1. Na3BN2 in P21/c, neutral Vac_Na (4-fold site), 24-atom cell: PBEsol net spin moment of the cell 1 μB, largest spin moment on one atom 0.123 μB
2. Sn2SeTe in R-3m, neutral Se vacancy, 28-atom cell: HSE06 (remark: doubtful) net spin moment of the cell 0.000 μB
3. SnGe9Si2 in P3m1, Ga_Sn, 1 in 4: PBEsol (remark: doubtful: the moment doesn't fit the electron count, so bands are partly filled on this k-mesh) net spin moment of the cell 0.614 μB, largest spin moment on one atom 0.026 μB
4. GaAl2N3 in I4/mmm, C_N (next to 2 Al and 4 Ga), 1 in 15: r2SCAN net spin moment of the cell 1 μB, largest spin moment on one atom 0.195 μB
5. SnSi5C6 in P3m1, P substituting for C (site 2 of 6), 1 in 24: BLYP (remark: doubtful) net spin moment of the cell 0.250 μB, largest spin moment on one atom 0.008 μB
6. GaIn2P2Sb in P3m1, neutral Vac_P (site 4 of 4), 36-atom cell: PBE (remark: doubtful) net spin moment of the cell 0.083 μB, largest spin moment on one atom 0.021 μB
7. ordered LuTa0.5Nb0.5O4 in P2, neutral Ta_Lu (site 1 of 2), 24-atom cell: LAK net spin moment of the cell 2 μB, largest spin moment on one atom 0.572 μB
8. ordered Hf0.5Zr0.5Ge0.5Sn0.5O4 in I-4, neutral H_i, 24-atom cell: r2SCAN net spin moment of the cell 1 μB, largest spin moment on one atom 0.554 μB
9. VOCl in Pmmn, Se substituting for Cl, under +1.5% of biaxial strain in the (001) plane, 25% Se: PBE0 net spin moment of the cell 7 μB, largest spin moment on one atom 1.928 μB
10. AuCa2N in P21/m, C_N, 1 in 8: PBEsol (remark: doubtful: the moment doesn't fit the electron count, so bands are partly filled on this k-mesh) net spin moment of the cell 0.770 μB, largest spin moment on one atom 0.336 μB
11. In3PAs2 in I-4m2, Pb substituting for In (next to 4 As), under -1.5% of biaxial strain in the (001) plane, 16.7% Pb: PBEsol (remark: doubtful) net spin moment of the cell 0.246 μB, largest spin moment on one atom 0.025 μB
12. 6H-ZnS, Li_Zn (site 2 of 3), 1 in 18: PBE+D3(BJ) (remark: doubtful) net spin moment of the cell 0.191 μB, largest spin moment on one atom 0.040 μB